Q: What does hybrid DFT (HSE06) give for a (010)-oriented surface of Cs2PdSb2 (Cmcm) (15.1 Å film)?
A: The specific surface energy is 0.14 J/m2.

Q: What does DFT (r2SCAN) give for the V_{K}^0 defect in AgCdKS2 (P2/c) (30-atom cell)?
A: The mean outward displacement of first-shell atoms from the defect site is 0.083 Å and the displacement d_max of the most displaced host atom is 0.280 Å.

Task: estimate the hybrid DFT (HSE06) result for Ag3Al7GeY3 (P-1) (middle pair).
Answer: near-Fermi-level density of states (DOS, window half-width ≈ 0.4 eV) 0.333 states/eV per atom

Task: estimate the DFT (r2SCAN) result for Zr3Ir2NiZn2Ga (Cm).
Answer: near-Fermi-level density of states (DOS, window half-width ≈ 0.4 eV) 0.615 states/eV per atom

Task: estimate the DFT (r2SCAN) result for Cu2GaTi3 (P4/mmm).
Answer: length of lattice vector a 2.795 Å and c-axis lattice parameter 11.14 Å

Q: What does DFT-PBEsol give for a neutral Th vacancy in Rb2ThPbS4 (P2/m) (32-atom cell, from the pure elements)?
A: The defect formation energy is 9.62 eV.

Task: estimate the SCAN+rVV10 result for HfRh3TiY (I4/mmm).
Answer: calculated band gap Eg 0.00 eV

Q: What does DFT (r2SCAN) give for Fe2PbSn3 (Fmm2)?
A: The near-Fermi-level density of states (DOS, window half-width ≈ 0.4 eV) is 0.579 states/eV per atom, the spin polarization around the Fermi energy is -28.67 % and the largest local magnetic moment (spin contribution) is 2.644 μB.

Q: What does r²SCAN+SOC give for a (110)-oriented surface of CMo2 (Pbcn) (3.7 Å film)?
A: The near-Fermi-level density of states (DOS, window half-width ≈ 0.2 eV) is 0.881 states/eV per atom.

Q: What does DFT (r2SCAN) give for the Ba_{Y} defect in perovskite O3VY (Pnma) (25% Ba)?
A: The net spin magnetisation per cell is 7 μB and the largest local magnetic moment (spin contribution) is 1.493 μB.

Task: estimate the DFT-PBEsol result for a neutral Sn vacancy in a sheet of NbSn2S6 (36-atom cell).
Answer: electron work function 6.46 eV

Task: estimate the r²SCAN+SOC result for the Hf_{i}^0 defect in Hf2SeTe3 (P-3m1) (36-atom cell, from the pure elements) (remark: doubtful: it includes the strain energy of another functional's geometry).
Answer: defect formation energy 0.04 eV

Q: What does r²SCAN+rVV10 give for a nanosheet of Cl6Mg2Mn?
A: The CBM depth below vacuum is 3.76 eV.

Q: What does LAK give for β-AlPt?
A: The extinction coefficient at 193 nm is 1.503.

Q: What does hybrid DFT (HSE06) give for the V_{C}^0 defect in C2GaInNb4 (P-6m2) (32-atom cell, from the pure elements) (remark: doubtful: it includes the strain energy of another functional's geometry)?
A: The defect formation energy is 2.79 eV.

Q: What does optB88-vdW give for the Sc_{Ba}^0 defect (site 2 of 2) in Ba3Bi2O9Sc (P-3m1) (30-atom cell)?
A: The near-Fermi-level density of states (DOS, window half-width ≈ 0.4 eV) is 0.057 states/eV per atom.